Simulation summary

PBEsol predicts that IrPtGe (F-43m) has an elastic stiffness c44 of 60.82 GPa, a Poisson's ratio (Voigt–Reuss–Hill average) of 0.350, a longitudinal wave velocity of the polycrystalline aggregate of 4.571 km/s, a shear sound speed (polycrystalline) of 2.195 km/s and a Debye temperature from elastic constants of 292.6 K. HSE06 gives BaMg3La2 (P4/mmm) (under uniaxial strain of -3% in the [110] direction) a DOS near EF (about ±0.2 eV) of 0.815 states/eV per atom, a strain energy Es of 4.731 meV per atom and an axial stress under uniaxial loading (tensile positive) of -1.297 GPa. PBEsol0 predicts that Ti2Sn2Te3SSe4 (P1) (+3.6% shear strain between [010] and [001]) has a calculated lowest direct band-gap energy E_dir of 1.741 eV. mBEEF gives Hf2ZrSe4Te2 (P3m1) (at 3 gigapascals) a DOS near EF (about ±0.2 eV) of 0.185 states/eV per atom. HSE06 predicts that Nb (Fd-3m) has a DOS near EF (about ±0.2 eV) of 0.799 states/eV per atom. G0W0+BSE predicts that chalcopyrite LiInS2 (I-42d) has an index of refraction n at a wavelength of 589 nm accounting for electron-hole attraction of 2.331. When LiInS2 (Pna21) is measured, the refractive index is 2.0319 (single crystal, at 10000 nm, least principal value, as-grown). PET-OMAD-S+D3(BJ) (machine-learned potential) gives Sr4P2ClBr (P2/m) a bulk modulus B of 37 GPa. r2SCAN predicts that Cs3RbSe2 (P-4m2) (at the lattice parameters of Cs3RbTe2) (remark: without LO-TO splitting) has a highest optical phonon frequency at Γ of 85 1/cm. r2SCAN gives SrMg5N2Sb2 (I4/mmm) an electron effective mass m* of 0.13 mₑ. LDA gives SrNiCuZn (R3m) an enthalpy of formation of -0.18 eV atom⁻¹. r2SCAN+rVV10 predicts that Pb3Se2Te (C2/c) has a V/N of 30.8 Å3/atom. r2SCAN+SOC predicts that La3GeS2 (Immm) has a DOS near EF (about ±0.4 eV) of 0.342 states/eV per atom.